Computed values

GaN(10-10) + 12.2 H/nm² (adsorbed on the bare surface), surface unit cell of 0.99 nm² by HSE06//r2SCAN+rVV10 → surface-modification-induced change in vacuum level relative to the electrostatic potential at the slab center 0.04 eV
dimer-reconstructed Ge(100)-(2×1) surface, each dimer atom capped by one H, after uptake of 2.3 HCl nm⁻², surface unit cell of 1.28 nm² by HSE06//r2SCAN+rVV10 (remark: a rebuilt layer, which a real surface needn't reach; r2SCAN+rVV10 missed its lab check on level shifts) → surface-modification-induced change in vacuum level relative to the electrostatic potential at the slab center 0.67 eV